Simulation summary

cation-codoped polar orthorhombic ZrO2 containing Al (3.12% of cation sites) and V (3.12% of cation sites), stress-free, one quasi-random Zr30AlVO64 cell, uniform polarization reversal with the polar and spacer layers swapping roles
functional: r2SCAN+rVV10
remark: not checked against measurements
energy barrier to polarisation reversal, ΔEb: 18.9 meV per formula unit
ΔE(reversed − initial), same dopant site occupancy: -2.9 meV per formula unit
Ps = ΔP/2 along the c axis: 45.3 μC/cm²

magnesium oxide, nearest-neighbor F_O–Li_Mg pair, charge 0
functional: DFT-r2SCAN
4-atom average of the O net atomic charge (Bader) at 2.4 Å from the defect center: -1.66 e
4-atom average of the Mg net atomic charge (Bader) at 2.4 Å from the defect center: 1.67 e
net Bader charge of one oxygen atom located 3.2 Å from the centre of the defect: -1.66 e
net Bader charge of one magnesium atom located 3.3 Å from the centre of the defect: 1.67 e
4-atom average of the Mg net atomic charge (Bader) at 3.7 Å from the defect center: 1.67 e

cleavage of SiHCl3* into SiHCl2* + Cl* on a TaSi2(10-12) slab terminated by Si and pre-covered by 7.9 CH3 per nm², 1.53 nm² cell
functional: harmonic transition-state theory on optB88-vdW//rev-vdW-DF2
remark: the same calculation in rev-vdW-DF2 missed its lab check on clean surfaces' barriers; the surface itself rearranges; the layer rearranges into a higher form than its reference, and a lower one may exist; an adsorbed state may be short-lived; the layer has a lower arrangement that the search missed; the barrier may be too high, as the path starts above the reactants' lowest state; the barrier may be too low, as DFT didn't follow the whole path
log10 of the reverse reaction rate per site in s⁻¹ at unit coverages and 300 °C: -2.6

hydroxylated α-Al2O3(0001) (15.3 bridging OH/nm²), band of the O-H stretch of OH bonded to two Al (the higher in wavenumber of 2 such; 3 modes per cell) at the reacting site before the step O-H* + Si(nPr)Cl3 → O-Si(nPr)Cl2* + HCl, 1.4 nm² cell
functional: rev-vdW-DF2
remark: not checked against measurements
out-of-plane IR intensity per cell: 30 km/mol

reaction of the SiGe model cluster Si(GeH3)3-GeH3 with HF2⁻ and NH4⁺ in water that breaks the Si–Ge bond, 3 further explicit waters, etchant at 1 mol/L, its parts already together, direct path with no adduct
functional: ωB97M-V/SMD//B3LYP-D4
remark: this method missed its lab check
ΔGRC relative to isolated reactants (T = 25 °C): 26.7 kJ mol⁻¹
ΔG_TS1 vs. isolated reactants (Si-F forms, Si-Ge breaks, H transfer, 25 °C): 108.9 kJ mol⁻¹
ΔG of the intermediate vs. separated reactants (bond broken, new group bound to the center, 25 °C): 101.2 kJ mol⁻¹
G_rel of the 2nd TS (H transfer, 25 °C, reference: reactants at infinite separation): 108.5 kJ mol⁻¹
ΔG(separated reactants → product complex) at 25 °C: -4.4 kJ mol⁻¹

amorphous indium gallium zinc oxide with an atomic ratio of In:Ga:Zn = 3:2:1, O atom (bonded to 3 In and 1 Zn; 3.62 Å from the defect) at interstitial H (charge -1; as a hydroxyl; nearest metals Ga at 2.3 Å, In at 2.5 Å, Ga at 2.5 Å, In at 2.6 Å and In at 2.9 Å)
functional: DFT-r2SCAN
remark: such values missed their lab check; a learned potential made the glass; metals trap two of the electrons, and in HSE06 such forms are almost never as stable as charge +1; includes a lasting rearrangement of the glass
¹⁷O QCC (C_Q): 1.93 MHz
quadrupolar asymmetry: 0.55

diamond(111), with one H on each top C atom, after adsorbing 18.3 O per nm², removal of one surface atom as CO2(g), 0.88 nm² cell
functional: HSE06//r2SCAN+rVV10
remark: not checked against measurements; an upper bound
E_rem, lowest value among the sites found, any ligands sourced from the surface: 2.06 eV

In-Ga-O in the amorphous phase (In:Ga at. ratio 1:2), O atom (of a hydroxyl; neighbours Ga at 1.91 Å (which has 4 O), In at 2.29 Å (6 O), In at 2.33 Å (6 O); H at 0.991 Å; 0.99 Å from the defect) at interstitial H (charge +1; as a hydroxyl; nearest metals Ga at 2.4 Å, Ga at 2.5 Å, In at 2.5 Å, Ga at 2.6 Å and In at 2.8 Å)
functional: r2SCAN with a full core hole
remark: such values missed their lab check; a learned potential made the glass
defect-induced shift of the same atom's O K-edge onset: 2.17 eV
E_centroid(with defect) − E_centroid(without defect) for the same atom's O K-edge absorption: 0.93 eV